When Mg₃PtPd₂Ga₃ [P6̄2m, #189] is calculated with TM (remark: doubtful), the average DOS within approximately ±0.2 eV of the Fermi level is 0.293 states/eV per atom. When a neutral native Sn interstitial in Mg₆Sn₅Bi [C2/m, #12] (pure-element reservoirs, 24-atom supercell) is calculated with PET-MAD-S 1.6 (machine-learned potential), the ΔEf is 1.79 eV. When the (001) surface of Ca6Mg5Al [Immm] (8.2 Å film) is calculated with PBEsol+D3(BJ), the E_vac − EF is 3.24 eV. When the In₃Ga₂Sn₂ (100) surface [C2/m, #12] (slab thickness = 15.3 Å) is calculated with PBEsol+D3(BJ) (remark: doubtful), the average DOS within approximately ±0.2 eV of the Fermi level is 0.397 states/eV per atom. When Pb substituting for Sn in K2NbSnO6 [Fm-3m] (1 in 4) is calculated with r2SCAN, the substitution energy is 3.04 eV. We ran HSE06 on the (10-11) surface of Zn2InSb2 [P-3m1] (13.4 Å film) (remark: doubtful: it includes the strain energy of another functional's geometry) and found that its surface energy σ is 0.30 J m-2. When Cd₂Zn₃Te₂Se₃ [Cm, #8] is calculated with PET-OMat-S (machine-learned potential), the average volume per atom is 28.5 Å3/atom. When a neutral N vacancy (next to 1 Mo, 4 Ti and 1 Zr) in Zr2Ti4MoN7 [P-1] (42-atom cell) is calculated with r²SCAN+D3(BJ) (remark: doubtful: the cells may differ in a second way, such as a distortion that only some of them made, so their differences needn't come from the stated change), the average DOS within approximately ±0.4 eV of the Fermi level is 0.390 states/eV per atom. We ran r2SCAN on Sb substituting for As in Cs₃Na₃As₂ [R3̄m, #166] (1 in every 8 substituted) and found that its a is 6.768 Å, its unit cell dimension c is 25.16 Å, its mean dopant–neighbour distance over the 3 closest atoms is 3.015 Å and its relative change in volume per atom is 1.924 %. When KTiS2 [R3m] is calculated with HSE06, the average DOS within approximately ±0.4 eV of the Fermi level is 0.513 states/eV per atom. We ran PET-OMAD-S (machine-learned potential) on Na₂LaSbTe₂S₂ [P2/m, #10] and found that its Debye temperature from elastic wave velocities is 201.1 K. When CoCu₄ [R3̄m, #166] is calculated with PBEsol (remark: without LO-TO splitting), the highest phonon wavenumber at q = 0 (without LO–TO splitting) is 273 cm⁻¹. When Ga substituting for Zn in ZnC [P6₃/mmc, #194] (25% Ga doping) is calculated with HSE06+D3(BJ), the average DOS within approximately ±0.4 eV of the Fermi level is 0.149 states/eV per atom. When the TlHBr₂ (100) surface [I4/mcm, #140] (slab thickness = 14.7 Å) is calculated with HISS, the CBM depth below vacuum is 2.99 eV. We ran HSE06 on Ca substituting for Sr (site 2 of 2) in Sr3Fe2CoO9 [P-3m1] (1 in 9) (remark: doubtful: the cells may be in different spin or electronic states, so their differences needn't come from the stated change) and found that its average DOS within approximately ±0.4 eV of the Fermi level is 0.075 states/eV per atom, its spin polarisation in the vicinity of the Fermi level is 98.29 %, its net magnetic moment of the simulation cell (spin only) is 33 μB and its highest spin moment of any atom is 3.604 μB. We ran PBEsol on As substituting for Si in high-pressure clinoenstatite (magnesium metasilicate) [C2/c, #15] (1 in every 8 substituted) and found that its substitution energy is 6.22 eV.